First-principles data

Au2 Cu1 Pd2 Sn1 [R3m], lattice fixed to that of Au$_{2}$CuIn$_{2}$Sn
functional: hybrid DFT (HSE06)
theoretical bandgap energy: 0.00 eV